Computed values

Q: What does r2SCAN+rVV10 on rescaled r2SCAN geometries give for the point defect C_i in VSi2 in P6_222, no. 180 (in equilibrium with CH4 and H2 at 1 bar each, compound phases excluded) (remark: not checked against measurements)?
A: The log10 of the solubility in C atoms per host atom (100 °C) is -43.3, the log10 of the solubility in C atoms per host atom (400 °C) is -21.9 and the log10 of the solubility in C atoms per host atom (800 °C) is -11.7.

Task: estimate the r²SCAN result for the point defect C_i in Ta2N in P-31m, no. 162 (host N forced off its site and replaced there by C, exposed to 1 bar CH4 + 1 bar H2, compound formation suppressed) (remark: not checked against measurements; the lowest interstitial has a host atom off its site, which may take a high barrier to reach; in the undisturbed crystal it would dissolve less, bind to vacancies more strongly and perhaps move faster).
Answer: log10 of the solubility in C atoms per host atom (100 °C) -3.1